Calculated properties

r2SCAN-D4/SMD//B3LYP-D4 predicts that the aqueous SiH3-NHSiH3 + OH⁻ reaction (Si–N cleavage, cluster model of hydrogen-rich nitride or polysilazane) (associative attack at 1 molar etchant, with 3 more water molecules included explicitly) (remark: this method missed its lab check; ωB97M-V's Si-N barriers are far below those from measured etch rates) has a Δ‡G at 25 °C (greatest increase from the reactants or any preceding local minimum) of 38.5 kJ/mol and a decadic logarithm of the Eyring–Polanyi rate per bond in s⁻¹ at 25 °C with etchant at 1 mol dm⁻³ of 6.0.
RPBE gives the fcc Ir(111) / 6 atomic planes of Ta-terminated anti-CdI2-type Ta2N(0001) / fcc Ir(111) junction (films in order from the bottom, supercell of 9/7/9 surface cells, strained ≤ 0.2% to match, close-packed rows of each film at 19° then 19° to those of the film below, no misorientation between the two leads) (remark: the same calculation in r2SCAN missed its lab check; an idealized interface) a W_adh (Ta2N/upper Ir) of 5.11 J m-2.
r2SCAN+rVV10 gives polar orthorhombic (Pca21) Hf0.5Zr0.5O2 with Cr on 6.25% of the cation sites and compensating vacancies on 1.56% of the O sites (zero stress, single Hf15Zr15Cr2O63 SQS, homogeneous polarization switching via the tetragonal phase) (remark: the tetragonal structure is distorted) a mean anion–cation relative displacement of 0.528 Å and an average dynamical charge per anion along the switching path of -1.93 e.
LDA predicts that polar orthorhombic (Pca21) HfO2 with Ba on 3.12% of the cation sites and compensating vacancies on 1.56% of the O sites ((111) film, -2% biaxial strain, Hf31BaO63 SQS cell, homogeneous polarization switching via the tetragonal phase) (remark: the same calculation in r2SCAN+rVV10 missed its lab check; the tetragonal structure is no minimum here, so the path may pass by others; real films switch at far lower fields) has an ideal coercive field from the steepest point of the switching energy profile, forward of 14.0 MV/cm and an intrinsic coercive field from the maximum slope of the switching path, backward of 9.3 MV/cm.
r2SCAN+rVV10 gives CoCp(CO)2 adsorbed on bare anatase TiO2(101) (coverage 0.86 per nm², intact) a Bader charge on the adsorbate (net, positive for electron loss) of 0.05 e and a change in vacuum level on adsorption of -0.82 eV.
PBEsol gives the asymmetric 21.8° grain boundary (1 -5 3)/(1 -17 5) (Σ21) in CsCl-type RuAl (remark: not checked against measurements; a lower structure may exist) an E_GB of 1.7 J m-2.
harmonic transition-state theory on optB88-vdW//rev-vdW-DF2 gives the reaction MoCp(CO)* → Mo(CO)* + (Cp)* on Mo(111) (remark: the same calculation in rev-vdW-DF2 missed its lab check on barriers) a log10(k_1/s⁻¹), forward step, T = 200 °C of 5.4, a log10(k_1/s⁻¹), forward step, T = 300 °C of 6.7, a log10(k_1/s⁻¹), forward step, T = 400 °C of 7.6 and a log10 of the site-normalized backward rate constant in s⁻¹ at unit coverages, 300 °C of 8.0.
r2SCAN gives an interstitial O2 molecule in amorphous In-Zn oxide (In:Zn = 2:1) (charge 0, as a triplet O2 molecule, with O bonded to no metal, and O bonded to no metal) (remark: a learned potential made the glass) an O–O bond distance of 1.214 Å, a highest harmonic vibrational frequency of the defect atoms (host fixed) of 1493 1/cm and a mean atoms-in-molecules (AIM) charge of that oxygen of -0.07 e.
B2GP-PLYP-D3(BJ)//ωB97X-D3(BJ) predicts that the gas-phase dissociative ionization e⁻ + TeH(SMe) → Te(SMe)⁺ + H + 2 e⁻ (remark: not checked against measurements; a ground state's spin is unsure) has a 0 K thermochemical threshold energy of 10.56 eV.
optB88-vdW//rev-vdW-DF2 gives Ni/Si-terminated NiSi(111) with adsorbed CH3CHNCH3 (remark: the same calculation in rev-vdW-DF2 missed its lab check on binding energies) a harmonic ΔG_ads at 200 °C, 10 Pa of -0.78 eV, a harmonic ΔG_ads at 300 °C, 10 Pa of -0.49 eV and a harmonic ΔG_ads at 400 °C, 10 Pa of -0.20 eV.
r2SCAN ΔSCF on r2SCAN+rVV10 geometries gives an O atom (in CH3O3S; bonded to S; accepting 2 H bonds from O) of the adsorbed product of the step OH* + MeSO3H → O3SMe* + H2O on silanol-terminated SiO2 (α-cristobalite, (101) face) with 4.9 single ≡Si–OH sites per nm² (coverage = 0.61/nm2) (remark: its lab check passed, but had no case like this; the product may have lower forms) an O 1s core ionization energy (relative to the vacuum level of the surface with no adsorbate, calibrated using one experimental peak) of 538.39 eV, an O 1s BE shift from the substrate signal of 0.42 eV, an initial-state component of the O 1s binding energy shift with respect to the substrate line of 0.45 eV and a final-state (screening) contribution to the O 1s binding energy shift from the substrate line of -0.03 eV.
HSE06 + one-dimensional multiphonon theory predicts that an Au interstitial (Au_i) in 4H-silicon carbide (spin state with total moment 1 μB for defect charge 0 and 0 μB for defect charge -1, metastable form of the defect at charge 0) (remark: one charge is never the lowest (negative U); such values missed their lab check badly, and real capture can be far faster) has a σ_n (direct multiphonon, 300 K, q = 0) of 3e-16 cm², a σ_n (direct multiphonon, 150 K, q = 0) of 2.4e-16 cm², a σ_n (direct multiphonon, 450 K, q = 0) of 4.4e-16 cm², a direct multiphonon electron capture coefficient at room temperature for the defect in charge state 0 of 5.9e-09 cm³/s and a thermal activation energy of σ_n near 300 K, electron capture at q = 0 of 0.02 eV.
ωB97X-D3(BJ) gives gaseous BrF3⁺ (doublet, cation of: bromine trifluoride) a net Hirshfeld charge on the Br atom of 1.00 e, an algebraically smallest Hirshfeld charge of an individual fluorine atom of -0.02 e, a most positive Hirshfeld charge on a single F atom of 0.04 e, a Hirshfeld spin population on the Br atom of 0.53, a lowest Hirshfeld spin population (N_α − N_β) on one F atom of 0.06 and a maximum Hirshfeld spin population on a single F atom of 0.21.
transition-state theory with Eckart tunneling on PBE0-D3(BJ)//ωB97X-D3(BJ) gives the gas-phase reaction Zr(N(CH3)2)4 + cyclo[OSiH2OSiH2] → Zr(OSiH2OSiH2N(CH3)2)(N(CH3)2)3 (second reactant: a molecular model of a siloxane ring of two Si; surface modeled: silica) (remark: not checked against measurements; in ωB97M-V at 300 °C it's limited by collisions, so only an upper bound; overstated, as the saddle lies below the reactants) a log₁₀ of the second-order rate constant (cm³ molecule⁻¹ s⁻¹) in the infinite-pressure limit at 100 °C of -9.6, a log₁₀ of the second-order rate constant (cm³ molecule⁻¹ s⁻¹) in the infinite-pressure limit at 200 °C of -9.5, a log₁₀ of the second-order rate constant (cm³ molecule⁻¹ s⁻¹) in the infinite-pressure limit at 300 °C of -9.5 and a log₁₀ of the second-order rate constant (cm³ molecule⁻¹ s⁻¹) in the infinite-pressure limit at 400 °C of -9.4.
harmonic transition-state theory on r2SCAN+rVV10//rev-vdW-DF2 gives the reaction of adsorbed H2 with adsorbed Cl to give adsorbed HCl and adsorbed H on Ru(0001) pre-covered with 6.9 Cl atoms per nm² (slab area 1.02 × 10⁻¹⁴ cm² per cell) (remark: the same calculation in rev-vdW-DF2 missed its lab check on clean surfaces' barriers; an adsorbed state may be short-lived) a log10 of the site-normalized backward rate constant in s⁻¹ at unit coverages, 300 °C of 4.4.
r2SCAN+rVV10 predicts that a loss peak (mostly the Si-H stretch of SiH bonded to three Si) in the infrared difference spectrum (after less before, reacting groups only, field normal to the surface, 20 cm-1 line width) of the step Si-H* + SiMe3(NMe2) → Si-SiMe3* + HNMe2 on H/Si(111) at 1 ML coverage (one H atop each surface Si) (computational cell 1.2 nm² in area) (remark: the product may have lower forms) has a harmonic frequency ω of 2151 1/cm.